First-principles data

* iridium (Ir) (space group Fm-3m, No. 225), freestanding 0.65-nm-diameter nanowire oriented along the [100] direction, 9 atoms per repeat: DFT (r2SCAN) proportion of bulk bonds up to 3.27 Å long missing from the unrelaxed as-cut structure 41 %, undercoordinated atom fraction (as cut, before relaxation) 89 %
* amorphous HfO2 surface with an OH density of 6.7 nm⁻², reaction Hf(NMe2)4 → HfC8H24N4(H)* (in which the surface's O-H bond parts, with what it took from the surface in brackets; Hf(NMe2)4 = tetrakis(dimethylamido)hafnium) at a full inhibitor layer of trichloro(propyl)silane (bound by Si(nPr)Cl3 + H* → SiC3H7Cl2* + HCl; 2.5 per nm²), less one molecule per cell,, 1.19 nm² cell: optB88-vdW//r2SCAN+rVV10 (remark: not checked against measurements; one patch of a glass that a learned potential made) saddle-point energy relative to the isolated reactants -1.12 eV, activation barrier from the adsorbed state 0.16 eV, shift of the transition-state energy by the inhibitor, inhibited less uninhibited surface, each at its best site 1.16 eV
* Al2Y (space group Fd-3m), randomly placed Y atoms on Al sites, 5.9 per 100 lattice sites, or 9% of the Al sites: DFT-PBEsol electronic density of states at the Fermi energy, N(E_F) 0.60 states/(eV atom)
* a-SiO2 (4.1 F/nm²), etch step (*O)2SiF2 + HCl(g) → (*O)SiClF2 + *OH (HCl breaking the Si-O back bond), at the Si that starts bonded to F at 1.56, F at 1.58, O at 1.60 and O at 1.61 Å, whose 1.61 Å bond breaks, 1.45 nm² cell: rev-vdW-DF2//r2SCAN+rVV10 (remark: not checked against measurements; one patch of a glass that a learned potential made; one site of one small amorphous model; the surface is metastable, as it has a lower form) binding energy of the reactant to the surface (negative if bound) -0.26 eV, reaction energy from separated reactants to product 0.23 eV, reaction energy at the most favourable site found (product relative to separated reactants) 0.04 eV
* TiAl (space group P4/mmm), P migration by the interstitial mechanism, at the highest saddle for diffusion in three dimensions, P next to 3 Al and 3 Ti, host Al displaced off the lattice sites: DFT (r2SCAN) (remark: run without spin, though r2SCAN would give the crystal moments) closest P-Al contact 2.11 angstrom, closest P-Ti contact 2.18 angstrom, off-centre distance of phosphorus from the closest ideal aluminum site (vacated) 1.28 angstrom, phosphorus hopping distance 2.29 angstrom
* amorphous InGaZnO4 surface with an OH density of 6.9 nm⁻², reaction O-SnMe3* + H2O → O-SnMe2(OH)* + CH4 (co-reactant's ligand exchange; following O-H* + SnMe4 → O-SnMe3* + CH4; the grafted Sn is bonded to one O of the surface), 1.16 nm² cell: ωB97M-V//r2SCAN+rVV10 (remark: r2SCAN+rVV10 missed its lab check on barriers; a lower path may exist; one patch of a glass that a learned potential made) activation energy from the adsorbed state 1.84 eV, energy of the transition state above the separated reactants 1.05 eV, reverse activation energy from the adsorbed products 2.00 eV, energetic span of the reaction path, desorption included (largest rise from any state to a later one) 1.84 eV
* gas-phase dissociative electron attachment e⁻ + CHCl=CHCl → CHClCH⁻ (as loosely held pieces) + Cl, parent molecule: (Z)-1,2-dichloroethylene: ωB97M-V//ωB97X-D3(BJ) (remark: not checked against measurements) thermochemical threshold at 0 K 0.85 eV
* the gas-phase reaction GaMe3 + H2O → GaMe2(OH) + CH4: ωB97M-V//PBE0-D3(BJ) (remark: not checked against measurements) heat of reaction at 298 K (ΔH, negative if exothermic) -83.8 kJ mol⁻¹, Gibbs free energy of reaction at 298 K and 1 bar -82 kJ mol⁻¹, Gibbs free energy of reaction at 500 K and 1 bar -81 kJ mol⁻¹, Gibbs free energy of reaction at 700 K and 1 bar -81 kJ mol⁻¹
* beta-gallium sesquioxide, interstitial Au (Au_i) diffusion, path: the lowest for long-range travel along one line, charge +1: DFT (r2SCAN) (remark: not checked against measurements) barrier height for migration 0.70 eV, migration volume ΔV_m = ∂E_m/∂P 0.3 Å^3, slope of migration energy vs. tensile biaxial strain in the (001) plane 18 meV/%, strain coefficient of the migration energy under uniaxial tension along [100] -21 meV/%
* one Rh adatom on free-standing monolayer 1H-MoS2 with a pore made by emptying the three S columns around one ring: HSE06+rVV10 on r2SCAN+rVV10 geometries (remark: the same calculation in r2SCAN+rVV10 missed its lab check) binding energy at the most stable site, relative to the free atom (positive = bound) 5.01 eV, E_TS − E_free atom for penetration through the sheet -4.19 eV, energy of the most strongly bound site measured from the adatom state on the pristine sheet -2.37 eV, energy of the penetration transition state referenced to the adatom on the pristine sheet -1.55 eV
* CCH2CH2CH(O)CHC(ads) → CCHCH2CH(O)CHC(ads) + H(ads) on the W(110) surface: rev-vdW-DF2 (remark: not checked against measurements) Δ_rE for separately adsorbed species -0.24 eV
* the reactant complex of the gas-phase abstraction ScCl3 + CH3 → ScCl2 + CH3Cl, doublet: ωB97X-D3(BJ) ΔS with respect to the free reactants at 298 K and 1 bar -114.7 J/(mol K), Sc–C bond length (additional bond between the reactants) 2.53 angstrom, order of the additional scandium-carbon bond between the two reacting species from Mayer analysis 0.41, Hirshfeld charge of the first reactant fragment -0.24 e, summed atomic spin populations Σρ_spin of the reactant 1 fragment 0.16
* the gas-phase dissociative electron attachment e⁻ + Hf(NMe2)3(OEt) → Hf(NMe2)2(OEt)⁻ + NMe2: B2GP-PLYP-D3(BJ)//ωB97X-D3(BJ) (remark: not checked against measurements) thermochemical threshold at 0 K 3.91 eV
* amorphous Ta3N5 with one added Li atom, charge +1, Fermi level at mid-gap, mean over cells' lowest sites: DD-PBE0 on r2SCAN geometries (remark: not checked against measurements; a learned potential made the glass) E_sol vs. isolated Li atom -4.33 eV
* 180° domain wall on the (10-10) plane in wurtzite AlN, the zigzag inversion boundary IDB*, at -3% biaxial strain across the polar axis: r2SCAN+rVV10 (remark: this method missed its lab check) domain-wall expansion (wall-normal) 2 pm
* appearance of Cl⁺ from gaseous IrCl(OH) under electron impact (co-products: Ir(OH) + 2 e⁻): B2GP-PLYP-D3(BJ)//ωB97X-D3(BJ) (remark: not checked against measurements) thermochemical threshold at 0 K 16.84 eV